## ZnSnCl6 (R-3), +3% biaxial strain in the (0001) plane
DSH results
calculated smallest direct gap: 4.036 eV

## ordered MgS<sub>0.125</sub>Se<sub>0.875</sub> (P3m1), biaxially strained by -4.5% in the (0001) plane
evGW0@r2SCAN results
calculated smallest direct gap: 4.340 eV